Y2SiSe (R-3m), (11-20) surface, 8.1 Å film; r²SCAN+rVV10; work function Φ 3.77 eV
CoZnSb (F-43m), Sb-site Pb, 1 in 8; r2SCAN; ΔE_sub 1.04 eV
Cd5S2SeTe2 (Cm); PBEsol; effective mass of electrons 0.06 mₑ
Nb4VC5, film with its surfaces parallel to the (110) planes, about 9 Å thick ({321} on the underlying cubic axes), with Mo for the outermost Nb; PBEsol; theoretical VBM–CBM gap 0.00 eV
Zn3Ru2OsF18 (P3); PBEsol; net magnetic moment μ 0.25 μB/atom
(010) Ca2Cu2Sn surface (C2/c), 5.6 Å film; LDA; work function Φ 2.72 eV
In7AlP7As (Pm), neutral P monovacancy (site 6 of 7), 32-atom cell, from the pure elements; r2SCAN; formation energy 2.83 eV
SnGe4 (C2/m), Sb substituting for Sn, 1 in 6; r2SCAN; average DOS within approximately ±0.4 eV of the Fermi level 0.201 states/eV per atom
Fe7Co (P4/mmm), Fe-site Cr (site 1 of 4), 1 in 28; r2SCAN (remark: doubtful); average DOS within approximately ±0.4 eV of the Fermi level 0.493 states/eV per atom; degree of spin polarisation around EF -29.24 %; total spin moment per cell 72.88 Bohr magnetons; maximum site-projected spin moment 2.827 Bohr magnetons
Cs2Ga3 (I4/mmm); PBEsol; volume 30.7 A^3/atom
InGaSeTe, sheet; HISS (remark: doubtful); IP 6.05 eV
LaPSe (Pnma); PET-OMAD-S+D3(BJ) (machine-learned potential); Debye characteristic temperature from elastic data 238.2 K
hilgardite-1A (Ca2H2B5O10Cl), neutral H monovacancy (site 1 of 2), 40-atom cell; TASK; total spin moment per cell 1 Bohr magnetons; maximum site-projected spin moment 0.547 Bohr magnetons
CdHg3S2Te2 (R3m); PBEsol; bulk modulus B 48 GPa
wurtzite BP (P63mc), Sb substituting for B, 1 in 36; HSE06 (remark: doubtful: it includes the strain energy of another functional's geometry); ΔE_sub 7.40 eV
MnGaB (Cmmm); PBEsol (remark: without LO-TO splitting); highest optical phonon frequency at Γ 969 cm^-1